{"formula": "Pb4Cu2Se5", "sg": "C2/m", "xc": "r2SCAN", "density [g cm⁻³]": 7.94, "decomposition energy (negative if stable) [meV atom⁻¹]": 44, "cohesion energy [eV/atom]": 3.37}